Ag2 Al1 In1 Se4 in C2 | r2SCAN | energy of mixing from AgInSe2 and AgAlSe2 in the I-42d structure 0.976 meV/atom